Computed values

formula	space group	system	theory	remark	result	experiment
rhombohedral N2TaZr3	R-3m	-	r²SCAN	-	formation energy from the elements -1.21 eV/atom	-
monoclinic Fe2GeNi8	C2/m	-	r²SCAN	-	formation energy from the elements -0.11 eV/atom	-
orthorhombic MnO3Te	Pnma	-	Boltzmann equation in r2SCAN+U	without scattering by spins	ratio of κph along the most conductive direction to that along the least conductive (300 K, Boltzmann equation, r²SCAN+U) 1.36; κ_lat along the lowest-conductivity axis (T = 300 K, BTE, r²SCAN+U) 2.04 W/m·K; directionally averaged κL at 300 K (BTE, r2SCAN+U) 2.36 W/m·K; average κ_lat (r2SCAN+U, 300 K, grain size 20 nm) 1.57 W/m·K	-
tetragonal BeGe2MgP4	I-4	-	B3LYP	-	calculated minimum direct band gap 2.56 eV; calculated band gap with SOC 2.22 eV; density 3.09 g cm⁻³; energy above the convex hull of competing phases 45 meV per atom	-
monoclinic B4C	Cm	-	at 0 K, r2SCAN	-	largest linear electro-optic coefficient at constant strain 0.23 pm/V; maximum clamped EO figure of merit n³r/εr (εr in the field direction) 0.56 pm/V; clamped Pockels figure of merit n³r maximised over direction 4.09 pm/V	-
triclinic AsCuO4Pb	P-1	-	r2SCAN+U+rVV10	-	V/N 14.7 A^3/atom	-
thortveitite (Sc2Si2O7)	C2/m	-	r2SCAN+rVV10	-	incompressibility 175 GPa	-
orthorhombic NiO4Se	Cmcm	-	HSE06	-	calculated minimum direct band gap 4.77 eV; calculated band gap with SOC 4.35 eV	-
tetragonal BrFTl	P4/mbm	-	r²SCAN	-	density 6.31 g cm⁻³; energy above the convex hull of competing phases 28 meV per atom; crystal binding energy relative to isolated atoms 2.79 eV/atom	-
SrBiO3	P21/c	-	HSE06	-	calculated minimum direct band gap 2.02 eV	-
rhombohedral FeNi2O6Sb	R3	-	r2SCAN+U	-	net magnetization 0.10 Bohr magnetons per atom	-
Ru3Ir	P63/mmc	-	r²SCAN	-	formation energy from the elements -0.06 eV/atom	-
Ge2Te3	R-3	temperature: 300	Boltzmann equation in PET-MAD, on a structure that the potential relaxed and DFT didn't	-	MLIP-BTE ⟨κ_lat⟩ at 300 K 0.92 W/m·K; largest eigenvalue of the κl tensor at 300 K (MLIP + BTE) 1.24 W/m·K; lowest directional lattice thermal conductivity at 300 K from the Boltzmann transport equation with a machine-learning interatomic potential 0.30 W/m·K; anisotropy factor κ_lat(max)/κ_lat(min) at T = 300 K from the BTE with MLIP force constants 4.17; isotopically pure mean κL at 300 K (MLIP, BTE) 0.94 W/m·K; average phonon broadening relative to mode frequency at 300 K from the BTE with a machine-learning force field 1.80 %	-
alpha-MnO4S	-	-	r2SCAN+U	-	formation energy from the elements -1.85 eV/atom	formation enthalpy = -254.6 kcal/mol (298 K, evaluated from literature data)
Ga4SnO8	C2/m	-	HSE06	-	a-axis lattice thermal conductivity at 300 K (BTE, HSE06) 8.47 W/m·K; HSE06 phonon thermal conductivity in the b direction at 300 K from Boltzmann transport theory 19.43 W/m·K; κL,c (300 K, BTE, HSE06) 11.37 W/m·K; Λ at κ_cum/κL = 0.5 (HSE06 phonon BTE, 300 K) 52.9 nm; HSE06-BTE average κ_lat at 300 K with no isotope scattering 13.32 W/m·K; relative contribution of four-phonon processes to the scattering of heat-carrying modes at 300 K, from the Boltzmann transport equation with HSE06 5.2 %	-
hexagonal InGaO3	P63/mmc	-	HSE06	-	calculated electronic band gap 3.28 eV	InGaO3 (β-Ga2O3 type, C2/m): band gap = 3.3 eV (approximate)
monoclinic AsMgPSn	Cc	-	r2SCAN+rVV10	-	net magnetization 0.00 Bohr magnetons per atom	-
rhombohedral CaIn2N2	R-3m	-	r²SCAN	-	formation energy from the elements -0.57 eV/atom	-
orthorhombic Ag2GeS2Se	Cmc2_1	-	HSE06+D3	-	calculated minimum direct band gap 1.59 eV; density 5.27 g cm⁻³; energy above the convex hull of competing phases 20 meV per atom	-
triclinic Hf7O16Zr(01-1) surface	P1	-	r²SCAN	may be polar	surface energy per unit area 1.64 J m⁻²	-
monoclinic AsCu3S2Se2	C2	-	B3LYP	-	calculated electronic band gap 0.83 eV	-
tetragonal CCr2Si2Th(102) surface	P4/mmm	-	r²SCAN	-	work function φ 3.80 eV	-
hexagonal Br3Cr(10-10) surface	P6_3/mcm	-	r2SCAN+U+rVV10	-	surface energy per unit area 0.12 J m⁻²	-
tetragonal MnO4Sn	I4_1md	temperature: 300	r²SCAN	-	relative weight of four-phonon processes in the scattering of heat-conducting phonons at 300 K (r2SCAN Boltzmann transport) 2.9 %; Λ50 at 300 K (phonon BTE, r2SCAN) 65.5 nm	-
tetragonal BCaNNi	P4/nmm	-	r²SCAN	-	density 4.40 g cm⁻³; energy above the convex hull of competing phases -59 meV per atom; crystal binding energy relative to isolated atoms 5.41 eV/atom; DOS at the Fermi level 0.12 per eV per atom	density = 4.309 g/cm³ (tetragonal, from X-ray cell)
trigonal AsLiO6Te	P-31c	-	r²SCAN	-	calculated electronic band gap 3.49 eV	-
Be2GeSiP4	I-4	S on P's site	a hydrogen-like model (on r2SCAN's band mass)	a hydrogen-like estimate	EC − ED 0.04 eV; min(ET − EV, EC − ET) for the deepest defect level 0.04 eV	-
tetragonal AsIZn2	I-42d	-	Boltzmann equation in r2SCAN	-	coherence fraction κC/(κP + κC) at 300 K from r2SCAN BTE calculations 20.45 %; ratio of maximum to minimum directional lattice thermal conductivity at 300 K from the Boltzmann transport equation with the r2SCAN functional 1.18; smallest principal value of the lattice thermal conductivity tensor at 300 K from the Boltzmann transport equation with r²SCAN 0.82 W/m·K; average phonon broadening relative to mode frequency at 300 K from the BTE with the r2SCAN functional 5.74 %; orientationally averaged κ_lat at 300 K from r2SCAN 0.873 W/m·K	-
tetragonal Pb3SnTe4	P4/mmm	-	MPB, on r2SCAN+rVV10 with the gap of HSE06	the shortest wavelength that was tried	lower wavelength bound of a waveguide's anomalous-dispersion regime 2120 nm	-
orthorhombic SSb2Se2	Pnma	-	HSE06+D3	-	formation energy from the elements -0.29 eV/atom	-
triclinic C4Hf4Zr(103) surface	P-1	-	r²SCAN	-	work function φ 3.48 eV	-
monoclinic CuHo5S4	C2/m	-	Boltzmann equation in the hybrid HSE06	without scattering by electrons; metallic, and in good metals electrons carry most of the heat; the lattice part leaves out scattering by electrons, so may be too high	max/min LTC anisotropy at 300 K (DFT-HSE06 + BTE) 1.24; lowest principal lattice thermal conductivity (LTC) at 300 K from an HSE06 phonon BTE calculation 10.87 W/m·K; Tr(κph)/3 at 300 K at the HSE06 level 12.06 W/m·K	-